{"compound": "Zn2CdHg4STe6", "space_group": "Cm", "method": "optPBE-vdW", "remark": "doubtful: it includes the strain energy of another functional's geometry", "mixing enthalpy with respect to Cm Cd3Hg4STe6 and Cm Zn3Hg4STe6 [meV per atom]": 4.905}